DFT results

Hf₄Fe₂Bi₅ (P2/m) / r2SCAN+rVV10 / net magnetization 0.00 μB/atom
Y₂MnAl₃ (P6₃/mmc) / DFT (r2SCAN) / net magnetization 0.60 μB/atom
AgCuAlF₆ (P3̄1c) / DFT (r2SCAN) / net magnetization 0.00 μB/atom
LiTl₃Cr₂Cl₉ (P3̄m1) / r2SCAN+U / net magnetization 0.47 μB/atom
Ni₂Te₃O₇(SeO₃) (Pnma) / r2SCAN+U / net magnetization 0.00 μB/atom
CrMn₂Rh₉ (P4/mmm) / DFT (r2SCAN) / net magnetization 0.12 μB/atom
KMnNpSe₃ (P2₁/m) / r2SCAN+rVV10 / net magnetization 0.00 μB/atom
CuMoO₄ (cupric molybdate) (P2₁/c) / r2SCAN+U / net magnetization 0.00 μB/atom
Sc₆ReO₁₂ (R3̄) / DFT (r2SCAN) / net magnetization 0.00 μB/atom
La₅In₂ (Ibam) / DFT (r2SCAN) / net magnetization 0.00 μB/atom
Ti2Te3 (P21/m) / r2SCAN+rVV10 / net magnetization 0.40 μB/atom
Cs2IrS2 (Immm) / r2SCAN+rVV10 / net magnetization 0.00 μB/atom
K4NpPu3O8 (R-3m) / DFT (r2SCAN) / net magnetization 0.00 μB/atom
YZr₉O₂₀ (P1) / DFT (r2SCAN) / net magnetization 0.03 μB/atom
Lu₂Ni₃B₆ (Cmmm) / DFT (r2SCAN) / net magnetization 0.04 μB/atom
HfNi₄Ru (F4̄3m) / DFT (r2SCAN) / net magnetization 0.44 μB/atom